Task: estimate the rev-vdW-DF2 result for *BH2OH → *BHOH + *H over Mo(110).
Answer: B-H bond length in the transition state (breaking bond) 1.45 angstrom, abs(ν_imag) at the TS, rigid slab 51 cm^-1, total net Bader charge of the adsorbed species in the TS geometry -0.66 e and zero-point energy correction to the forward activation energy -0.08 eV